{"formula": "O vacancy near the interface of orthorhombic Hf₀.₅Zr₀.₅O₂(100) on amorphous Al₂O₃", "case": "at a depth of 2.3 Å in amorphous Al₂O₃ from interface 1, 3-fold coordinated by Al", "xc": "HISS", "remark": "one site in one model; shallow levels aren't counted; a lower structure may be missing", "stable charge with the Fermi level at the VBM of orthorhombic Hf0.5Zr0.5O2 [e]": 2, "stable charge with the Fermi level at the CBM of orthorhombic Hf0.5Zr0.5O2 [e]": 0.00}